Calculated properties

CoH(PF3)4/SiH3Cl thermal ALD of CoSi2 (CoH(PF3)4 dosed first) on Co/Si-terminated CoSi2(110), doses: 10 Pa for 2 s then 100 Pa for 10 s, with 5 s purges / a mean-field microkinetic model on optB88-vdW//rev-vdW-DF2 (worse than guessing on published processes) (remark: this model missed its lab check; growth from the precursor alone may be false; some by-products' volatility is assumed; saturation is unsure, as dense layers rebuild the surface; no growth of CoSi2, with solid SiP favoured; that may be false, as this functional puts deposition too far uphill) / net number of Co atoms deposited per unit area per cycle at 100 °C 0.00 atoms/nm² / net number of Si atoms deposited per unit area per cycle at 100 °C 0.00 atoms/nm² / net number of Co atoms deposited per unit area per cycle at 200 °C 0.00 atoms/nm² / net number of Si atoms deposited per unit area per cycle at 200 °C 0.0053 atoms/nm²